Simulation summary

With DFT-r2SCAN, we obtain for YCo6Si6 (#191) a formation energy from the elements of -0.42 eV/atom. Calculations on Cs2V4O9 (#84) with r2SCAN+U yield an elastic stiffness C11 of 89.4 GPa, an elastic stiffness C12 of 36.3 GPa, an elastic stiffness C13 of 21.1 GPa, an elastic stiffness C33 of 60.3 GPa, an elastic stiffness C44 of 11.5 GPa and an elastic stiffness C66 of 32.5 GPa. With r2SCAN shifted to the HSE06 gap + spin-orbit coupling, we obtain for FrLiTe (#129) a n⊥c (λ = 589 nm) of 2.40 and an index of refraction for c-polarized light (589 nm) of 2.36. Calculations on ZnAlCr4S8 (#216) with DFT-r2SCAN yield an unscreened Drude plasma energy of 2.30 eV, an energy of the lowest plasmon mode of 0.98 eV, a spectral width of the transmission window above the plasmon of 0.80 eV, a total solar absorptance of an opaque surface of 74 %, a daylight transmission at 10 nm thickness of 61 % and an absorptive part ε2 of the interband dielectric function averaged from 800 to 2500 nm of 2.4. Calculations on β-silicon triboride with DFT-r2SCAN yield an elastic stiffness C44 of 122 GPa, an elastic stiffness C55 of 143 GPa and an elastic stiffness C66 of 136 GPa. Calculations on Na3Ce2HfS6 (#12) with DFT-r2SCAN yield a mean atoms-in-molecules (AIM) basin volume for Na of 9.4 Å^3, a mean atoms-in-molecules (AIM) basin volume for Ce of 20.5 Å^3, a mean atoms-in-molecules (AIM) basin volume for Hf of 13.2 Å^3 and a mean atoms-in-molecules (AIM) basin volume for S of 32.3 Å^3. Calculations on defect chalcopyrite HgAl2Se4 (I-4) with GW (G0W0@r2SCAN) yield a theoretical energy band gap of 2.88 eV. Measurements on AgInMo2O8 (phase not stated) find an optical gap of 2.25 eV (powder, nanostructure, hydrothermal nanosheets, UV-vis diffuse reflectance). With GW (G0W0@r2SCAN), we obtain for silver indium molybdate (AgInMo2O8) (#164) a theoretical smallest direct band-gap energy Eg,dir of 5.71 eV, a quasiparticle residue at the top of the valence band of 0.76, a quasiparticle renormalization factor Z at the CBM of 0.79, a theoretical E_gap with SO coupling of 5.57 eV and a theoretical direct gap Eg,dir with spin-orbit coupling included of 5.63 eV. With r2SCAN+rVV10, we obtain for the 121Sb Mössbauer spectrum of HgGeSb2 (#122) an isomeric shift of Sb referred to InSb of -0.50 mm/s, a Mössbauer quadrupole coupling of antimony of 9.01 mm/s, a Vzz(Sb) of -20.6 ×10²¹ V/m² and a quadrupole asymmetry parameter for antimony of 0.72. With r2SCAN+U, we obtain for LiCoAlF6 (#102) a mean Co spin magnetic moment including the spin polarization it induces of 3 Bohr magnetons. Calculations on rhombohedral PbNb2O6 (R3m) with DFT-r2SCAN yield a Vzz(Nb) of 4.00 ×10²¹ V/m², a quadrupole asymmetry parameter for niobium of 0.74, an abs(CQ) for Nb of 31.0 MHz and a highest-frequency Nb NQR line of 4.93 MHz. With DFT-r2SCAN, we obtain for Y2Ir3CuP4 (P-4m2) a density of states at the Fermi level of 0.39 per eV per atom.